DFT results

* hexagonal C1 Si1 (P6_3mc, hexagonal), slip by 1/3[2-1-10] on the (0001) plane, polytype 4H, slip on the shuffle plane, hole density nh = 10×10²⁰ /cm³: HSE06 on r2SCAN geometries (remark: not checked against measurements) unstable stacking-fault energy, relaxed only along the normal 4255 mJ/m²